First-principles data

Calculations on MnTi₂O₅ [C2/c] with r2SCAN+SOC yield a MAE/V of 0.046 MJ/m³ and a magnetic anisotropy energy (MAE) of 0.025 meV per magnetic atom.

With r2SCAN+rVV10 and r2SCAN, we obtain for Sr₆P₃N [R-3] a polaron mass for holes of 8.2 m0.

With r2SCAN, we obtain for FePd₆Pt₂ [P4₂/mnm] an electric field gradient Vzz at Pt of -1.43 ×10²¹ V/m² and an asymmetry parameter of the electric field gradient at Pt of 0.24.

Calculations on Cu₂ZrTe₃ [C2/m] with r2SCAN+SOC (remark: The undoped crystal's own electrons and holes change the coefficient by 10 μV/K or more up to 10¹⁹ per cm³ at 300 K, up to 10²⁰ at 600 K and up to 10²⁰ at 900 K, and the second set's often at heavier doping and lower temperature too. Those values, of which some even have their sign reversed, hang on the overlap, and on giving electrons and holes the same relaxation time. r2SCAN can close a real gap. HSE06 gives these bands a gap of 0.19 eV) yield an undoped Seebeck coefficient along the third-best conducting direction at room temperature of 5 μV K⁻¹.

Calculations on Sm8CoGa3 [P63mc] with r2SCAN yield a formation energy of -0.4 eV/atom.

With HSE06+SOC, we obtain for hole transport in CsCu₂ICl₂ [P2₁/m] a thermopower at 600 K for a doping level of 1e+18 cm⁻³ of 694 μV K⁻¹, a thermopower at 600 K for a doping level of 1e+19 cm⁻³ of 495 μV K⁻¹, a thermopower at 600 K for a doping level of 1e+20 cm⁻³ of 298 μV K⁻¹ and a thermopower at 600 K for a doping level of 1e+21 cm⁻³ of 107 μV K⁻¹.

With HSE06+SOC, we obtain for the InₓAl₁₋ₓN (x = 0.375)–InₓAl₁₋ₓN (x = 0.25) heterointerface, pseudomorphic on ZnO(0001) (remark: this method failed a lab check: barrier for holes) a band offset VBM(In₀.₃₇₅Al₀.₆₂₅N) − VBM(In₀.₂₅Al₀.₇₅N) of 0.181 eV.

Calculations on VFeCoRh [I-4m2] with r2SCAN yield an elastic tensor component C33 of 239 GPa.

With r2SCAN+SOC, we obtain for Fe₄Rh₂GaSi [P-4m2] a μ_orb of Rh (spins ∥ c) of 0.014 Bohr magnetons and a Rh orbital magnetic moment (spin quantization axis along a) of 0.016 Bohr magnetons.

With r2SCAN, we obtain for Na6OsO6(O2) [P-1] a cohesive energy with SOC of 3.92 eV/atom.

With r2SCAN+rVV10, we obtain for KPbTbCl6 [P-31c] (remark: 4f levels left out) a calculated band gap with SOC of 4.19 eV and a calculated smallest direct gap including spin–orbit coupling (SOC) of 4.21 eV.

With r2SCAN+rVV10 with HSE06 band edges, we obtain for hexagonal ZnS(10-10) [4H polytype] on top of tetragonal Bi₂O₂Se(101) a band offset CBM(ZnS) − CBM(Bi₂O₂Se) of 1.58 eV.

With r2SCAN+SOC, we obtain for HfFePtAl [F-43m] a μ_orb of Fe (spins ∥ c) of 0.030 Bohr magnetons, a Fe orbital magnetic moment (spin quantization axis along a) of 0.030 Bohr magnetons and a Pt orbital magnetic moment (spin quantization axis along a) of 0.008 Bohr magnetons.

Calculations on Ga2Te2S [Cc] with r2SCAN+rVV10 yield an rms vibrational amplitude of Ga in the a direction at 298 K of 0.119 Å, a Ga rms displacement from equilibrium along b, ⟨u_b²⟩^(1/2), at 298 K of 0.119 Å, a u_rms of Ga along c at 298 K of 0.110 Å, an rms vibrational amplitude of Te in the a direction at 298 K of 0.135 Å, a Te rms displacement from equilibrium along b, ⟨u_b²⟩^(1/2), at 298 K of 0.119 Å and a u_rms of Te along c at 298 K of 0.137 Å.

With r2SCAN, we obtain for Sc₂PtAl₃ [P6₃/mmc] a Curie temperature (Tc) of 152 K.

Calculations on Ca5Bi2As [Pnma] with r2SCAN+rVV10 yield a net magnetic moment μ of 0.0 μB/atom.

With r2SCAN, we obtain for TaIr₂Zn [I4/mmm] an electric field gradient Vzz at Ta of -5.67 ×10²¹ V/m², a magnitude of the Ta quadrupole coupling constant of 435 MHz, a highest ν_NQR(Ta) of 93.1 MHz, an electric field gradient Vzz at Ir of 11.0 ×10²¹ V/m² and an asymmetry parameter of the electric field gradient at Ir of 0.00.

Calculations on an O_S center in stibnite (Sb₂S₃) (Wyckoff 4c, x = 0.2, y = 0.25, z = 0.31, in the chemical potential limit that most favors the defect) with r2SCAN+rVV10 with HSE06 band edges yield a formation energy for EF in the middle of the band gap of 0.69 eV.

With r2SCAN+rVV10, we obtain for Cu₂HgSnTe₂S₂ [Fmm2] an rms vibrational amplitude of S in the a direction at 298 K of 0.114 Å, a S rms displacement from equilibrium along b, ⟨u_b²⟩^(1/2), at 298 K of 0.119 Å and a u_rms of S along c at 298 K of 0.119 Å.

With r2SCAN, we obtain for PdAuBi [I4mm] a magnitude of the Au quadrupole coupling constant of 124 MHz and a highest ν_NQR(Au) of 62.2 MHz.

Calculations on the 197Au Mössbauer spectrum of La2ScAu2 [P4/mbm] with r2SCAN yield a Mössbauer quadrupole splitting of gold of 4.09 mm/s, an electric field gradient Vzz at Au of 34.2 ×10²¹ V/m² and an asymmetry parameter of the electric field gradient at Au of 0.90.

Calculations on Ba on Sb's site in BaSbO2Cl [Cmcm] (in the growth that favours it most) with r2SCAN with HSE06 band edges (remark: further charges may be stable) yield a formation energy for EF in the middle of the band gap of 0.93 eV.

Calculations on Ba₂PtGaO₆ [R-3m] with HSE06 yield a largest absolute integrated magnetization in any Pt atomic sphere of 0.41 Bohr magnetons and a largest absolute integrated magnetization in any O atomic sphere of 0.14 Bohr magnetons.

Calculations on Pr2PuN4 [Pbam] with r2SCAN shifted to the HSE06 gap (remark: 4f levels left out) yield an optical absorption coefficient for vertical transitions at a wavelength of 589 nm of 35 per μm.